DFT results

| crystal | space group | case | method | average volume per atom [Å3/atom] |
|---|---|---|---|---|
| monoclinic ordered Ba0.5Sr0.5LaF5 | No. 5 | - | SevenNet-l3i5 (machine-learned potential) | 16 |
| trigonal Al4GaInP6 | No. 156 | -2% (0001) biaxial strain | GFN1-xTB (tight binding) | 22 |
| monoclinic SnHfS3Se | No. 8 | - | HSE06+D3(BJ) | 22 |
| monoclinic CaP2N4 | No. 9 | - | BEEF-vdW | 12 |
| rhombohedral InCa2KCl6 | No. 146 | - | PET-MAD-S 1.6 (machine-learned potential) | 30 |
| trigonal BiPtBaO6 | No. 149 | -0.5% uniaxial strain parallel to [11-20] | DFT (PBEsol) | 16 |
| triclinic Bi2ScSbS6 | No. 1 | -1.2% uniaxial strain parallel to [001] | DFT (PBEsol) | 25 |
| Ga3BP4 | R3m | - | DFT (PBEsol) | 18 |
| orthorhombic GeSi5 | No. 44 | - | PET-OMAD-S (machine-learned potential) | 20 |
| cubic AuYBa2O6 | No. 225 | - | DFT (PBEsol) | 14 |
| rhombohedral ScNaSeTe | No. 160 | - | HSE06 hybrid DFT | 26 |
| rhombohedral ordered Sn0.4Si0.1Ge0.5 | No. 160 | under an applied pressure of 2 GPa | PET-OMAD-S (machine-learned potential) | 26 |
| hexagonal ZnLuMg | No. 189 | - | DFT-LDA | 20 |
| monoclinic Ga4N3P | No. 8 | - | r2SCAN meta-GGA | 13 |
| LuIn2Ga2N5 | Imm2 | - | DFT-LDA | 14 |
| monoclinic TaLaBa2O6 | No. 12 | -2% (001) biaxial strain | DFT-LDA | 15 |